DFT-r2SCAN predicts that an O atom (bonded to 3 In and 1 Ga; 2.94 Å from the defect) at interstitial H (charge -1; as H on metal; nearest metals Ga at 1.5 Å, In at 3.0 Å, In at 3.0 Å, Ga at 3.1 Å and Ga at 3.2 Å) in amorphous ternary oxide containing indium and gallium in a mole ratio of 1 to 2 (remark: such values missed their lab check; a learned potential made the glass; usually not the lowest form at this charge) has a quadrupole coupling C_Q of ¹⁷O of 3.42 MHz and a field-gradient asymmetry η of 0.75.
DFT-r2SCAN gives face-centered cubic Cu(111) with randomly deposited, annealed O at an areal density of 4.5 atoms/nm² (2-sample average, 89 Å² lateral cell) a mean Cu-O bond length between added atoms and the substrate of 1.90 Å.
DFT-r2SCAN predicts that Na migration by the interstitial mechanism in wurtzite ZnO in P63mc (path: the lowest for long-range travel within one plane, charge +1) (remark: a rival form or path lies close; not checked against measurements) has a migration volume (positive if pressure raises the barrier) of 5.2 Å³, a slope of the migration barrier with tensile biaxial strain in the (001) plane of 77 meV/%, a slope of the migration barrier with tensile strain under uniaxial stress along [100] (minimum over orientations) of 19 meV/% and a slope of the migration barrier with tensile strain under uniaxial stress along [100] (maximum over orientations) of 21 meV/%.
PBEsol on rescaled r²SCAN geometries predicts that a suspended (0001)-oriented film, 0.48 nm in thickness, of molybdenum phosphide (MoP) in P-6m2, no. 187 (3 atomic layers, P-terminated on both sides, T = 300 K, transport along [11-20]) (remark: not checked against measurements; a lower magnetic state may have been missed) has a ballistic conductance per width of 7.94 G₀/nm, a ballistic conductance per cross-sectional area of 1.30 ×10¹⁵ S/m², a ratio to the bulk's ballistic conductance per area of 2.07 and a ratio to the bulk's conductivity (at the same constant relaxation time) of 1.20.